Q: What does PBEsol ΔSCF on r2SCAN+rVV10 geometries give for a surface Si atom (bonded to 4 O, and to O of the adsorbate; 1.0 Å below the adsorbate-free surface's top heavy atom) beside intact adsorbed H2O on dried non-crystalline SiO2 with strained, surface-exposed Si and free OH at an areal density of 1.4 nm⁻² (surface coverage 0.69 nm⁻²) (remark: its lab check passed, but had no case like this; one small patch, and a learned potential made the glass; the surface is metastable, as it has a lower form; at best metastable, as a reacted form is lower)?
A: The Si 2p3/2 core-electron binding energy (CEBE) from the adsorbate-free substrate's vacuum level on a scale anchored to one measured line is 109.22 eV and the Si 2p3/2 chemical shift referenced to the substrate's own Si 2p3/2 line is 0.65 eV.

Task: estimate the r2SCAN ΔSCF on r2SCAN+rVV10 geometries result for a Si atom (bonded to 2 F, and to 2 Si of the surface) of intact adsorbed SiF2 on bare Si(100) slab with p(2×2) dimer buckling (surface coverage 0.85 nm⁻²) (remark: its lab check passed, but had no case like this).
Answer: Si 2p3/2 core-electron binding energy (CEBE) from the adsorbate-free substrate's vacuum level on a scale anchored to one measured line 106.56 eV, Si 2p3/2 chemical shift referenced to the substrate's own Si 2p3/2 line 2.31 eV, Si 2p3/2 initial-state shift vs. the substrate line 1.56 eV and final-state contribution to the Si 2p3/2 core-level shift relative to the substrate peak 0.75 eV